monoclinic tellurium disulfide (TeS₂) in #5 was studied in HSE06+D3(BJ) (remark: doubtful: the cell and its end members may not have kept one structure), where its mixing energy relative to S and Te in the P3221 structure equals 47.90 meV atom⁻¹.